Simulation summary

ωB97M-V/SMD//B3LYP-D4 predicts that Si–O bond cleavage in water of the SiON model cluster Si(NH$_{2}$)(OH)$_{2}$–OSiH$_{3}$ by F⁻ accompanied by NH$_{4}$⁺ (3 further explicit waters, etchant at 1 mol/L, its parts already together, associative path) (remark: this method missed its lab check) has a ΔE$_{el}$(separated reactants → reactant complex) of -59.1 kJ/mol, an electronic energy change from the separated reactants to the first transition state (forming the Si-F bond) of -36.8 kJ/mol, an adduct-intermediate electronic energy measured from the reactants at infinite separation of -56.6 kJ/mol, an electronic energy of TS2 (Si-O bond cleavage) relative to the separated reactants of -15.9 kJ/mol and an E$_{el}$(product complex) − E$_{el}$(separated reactants) of -80.3 kJ/mol.